Simulation summary

Crystal & Symmetry & Case & Theory & Remark & Result \\
\hline
isolated neutral Co–Re atom pair & - & most stable electronic state found & scalar-relativistic r2SCAN & - & E(HOMO) at a distance of 0.3 Å -5.86 eV; E(HOMO) at a distance of 0.35 Å -6.09 eV; E(HOMO) at a distance of 0.4 Å -5.72 eV; E(HOMO) at a distance of 0.45 Å -4.88 eV; E(HOMO) at a distance of 0.5 Å -4.59 eV; E(HOMO) at a distance of 0.6 Å -4.11 eV \\
rhombohedral lanthanum aluminate & R-3c & Cl hopping between interstitial positions, path: the lowest for long-range travel, charge +1 & HSE06 & rough, as the host's stress is far from linear; a rival form or path lies close; depends on the cell's size; not checked against measurements & lowest principal value of the elastic dipole difference, saddle point minus orientation-averaged ground state (positive = expansive) -11.8 eV; middle eigenvalue of ΔP = P$_{saddle}$ − ⟨P$_{ground}$ state⟩, with ⟨ ⟩ the average over orientations (positive for lattice expansion) -7.0 eV; maximum eigenvalue of the elastic dipole difference P$_{saddle}$ − ⟨P$_{gs}$⟩, with ⟨ ⟩ the average over orientations (positive = expansive) 18.0 eV \\
clean p(2×2) Ge(100) with tilted (buckled) surface dimers and adsorbed CF$_3$COOH & - & molecular adsorption, coverage 0.78 nm⁻² & r2SCAN+rVV10 & - & shortest bond from adsorbate C to surface Ge 2.07 angstrom; shortest bond from adsorbate O to surface Ge 1.89 angstrom; maximum change in C–O bond length upon adsorption 0.185 angstrom; maximum change in C–F bond length upon adsorption 0.023 angstrom; maximum adsorption-induced C–C bond length change -0.019 angstrom \\
complexation reaction [ZrCl$_4$(H$_2$O)$_2$] + Cl⁻ ⇌ [ZrCl$_5$(H$_2$O)]⁻ + H$_2$O in aqueous solution & - & - & PBE0-D3(BJ)/SMD//B3LYP-D4 with no outer waters & the same calculation in ωB97M-V/SMD missed its lab check; the method's mean absolute error on like measurements is 8.8 log units & log10 K$_{assoc}$ at T = 25 °C 8.6 \\
Cl occupying Ru sites at the coincidence-lattice interface of RuAl(110) against Ta-terminated TaN(0001) (WC structure) & - & solute coverage 1 atom per 1.51 nm², 6:10 coincidence cell, 24.7° rotation, TaN strained 1.6% and -0.5% & r²SCAN & not checked against measurements; an idealized interface, with no sites tried inside the TaN; the host has moments that may be an artifact; the conductor would break within itself first & E$_{seg}$^FS, substitutional solute from bulk RuAl to the RuAl fracture surface (negative = bound) -4.66 eV \\
an adlayer of PF3 on Si-terminated PtSi(011) (axes b < a < c) & - & 1.58 nm² cell & rev-vdW-DF2 & not checked against measurements; lies above a mixture of thinner and denser layers in rev-vdW-DF2 & coverage-averaged adsorption energy at 1.3/nm², per adsorbate, negative when stable -0.33 eV; coverage-averaged adsorption energy at 1.9/nm², per adsorbate, negative when stable -0.33 eV; coverage-averaged adsorption energy at 2.5/nm², per adsorbate, negative when stable -0.46 eV; coverage-averaged adsorption energy at 3.2/nm², per adsorbate, negative when stable -0.47 eV; coverage-averaged adsorption energy at 3.8/nm², per adsorbate, negative when stable -0.51 eV; coverage-averaged adsorption energy at 4.4/nm², per adsorbate, negative when stable -0.47 eV \\
clean m-HfO$_2$(-111) & - & surface Hf atom (bonded to 6 O, and to Cl of the adsorbate; 0.9 Å below the adsorbate-free surface's top heavy atom) beside the adsorbed product of the step SiMe3Cl → SiMe3* + Cl*, at a coverage of 0.76/nm² & r2SCAN ΔSCF on r2SCAN+rVV10 geometries & its lab check passed, but had no case like this; the product may have lower forms; less sure for a transition metal in a compound & Hf 4f7/2 relative binding energy (substrate line set to zero) 0.18 eV; initial-state contribution to the Hf 4f7/2 core-level shift relative to the substrate peak 0.14 eV; final-state component of the Hf 4f7/2 CLS (referenced to the substrate line) 0.04 eV \\
the gas-phase ligand exchange SnCl2 + Al(CH3)3 → Sn(CH3)Cl + Al(CH3)2Cl & - & - & ωB97X-D3(BJ) & - & length of the new tin–carbon bond in the first reaction product 2.16 angstrom; Mayer bond order of the new Sn-C bond in the first product 1.05; q_Sn (Hirshfeld, product 1) 0.42 e; length of the newly formed Al–Cl bond in the second product 2.11 angstrom; Mayer bond order of the new Al-Cl bond in the second product 1.14; q$_{Hirshfeld}$(Al) in product 2 0.58 e \\
a free-standing (001) film of 6 cation layers cut from non-polar orthorhombic (Pbcn) ZrO2 & - & indexed on a 5.0 × 5.6 × 5.2 Å cell, with 2 H2O taken up on each face per 28 Å² cell & r2SCAN on r2SCAN+rVV10 geometries & not checked against measurements & polymorph energy of the bulk from which the slab was cut, measured from the monoclinic (P21/c) bulk 125.9 meV per cation \\
the reaction cyclo[CCCH2CH2CCCH2CH]* → CCH2CH2CCCH2CHC* on Ru(0001) & - & - & harmonic transition-state theory on rev-vdW-DF2 & this method missed its lab check on barriers & log10 of the forward rate constant in s⁻¹ at 200 °C 8.4; log10 of the forward rate constant in s⁻¹ at 300 °C 9.2; log10 of the forward rate constant in s⁻¹ at 400 °C 9.7; log10 of the reverse rate coefficient in s⁻¹ at 300 °C 0.6 \\
gas-phase reaction HfI4 + Si(CH3)(OSiH3)3 → Hf(CH3)I3 + SiI(OSiH3)3 & - & second reactant: a molecular model of a methyl; surface modeled: a low-k organosilicate & ωB97X-D3(BJ) & another of the model's groups binds in the highest saddle, which may lie too low & molar activation entropy from infinitely separated reactants along the singlet reaction path at 1 bar and 298 K -217.8 J/(mol K); zero-point energy correction to the activation enthalpy from separated reactants (singlet pathway) 3.0 kJ/mol \\
gas-phase reaction AlH2(CH3CH(CH3)O) → AlH2(CH3) + CH3CHO & - & - & RPBE//PBE0-D3(BJ) & the same calculation in ωB97M-V missed its lab check on main-group barriers & activation enthalpy ΔH‡ at 298 K, one step 134.1 kJ/mol \\
Au adatom on free-standing monolayer InSe & - & - & HSE06 & such sites, shapes and spins missed their lab check & Au Bader charge, charge state 0 -0.09 e; net magnetic moment from spin at q = -1 0.0 Bohr magnetons; d$_{NN}$(Au–Se), q = -1 2.42 angstrom; Au Bader charge, charge state -1 -0.10 e \\
clean TiN(100) & - & C atom (bonded to H, C and N; 4.3 Å above the adsorbate-free surface's top heavy atom) of intact adsorbed imidazole, at a coverage of 0.86/nm² & r2SCAN on r2SCAN+rVV10 geometries & - & ground-state Bader charge of C 0.19 e \\
the gas-phase dissociation AlBr2I⁺ → AlBr2 + I⁺ & - & - & ωB97M-V//ωB97X-D3(BJ) & not checked against measurements & dissociation energy at 0 K 3.89 eV \\
reduced-density amorphous InGaZnO$_4$ (ρ = 5.53 g cm⁻³) & - & Ga atom (bonded to 4 O; 3.09 Å from the defect) at an O vacancy holding two H (charge 0; as two H on metals; the missing O was bonded to 3 In and 1 Ga; nearest metals Ga at 1.9 Å, In at 2.3 Å, In at 2.4 Å, In at 2.8 Å and In at 3.6 Å) & HSE06 on r2SCAN geometries & such values missed their lab check; a learned potential made the glass; includes a lasting rearrangement of the glass & quadrupole interaction constant C_Q of the ⁷¹Ga nucleus 25.7 MHz \\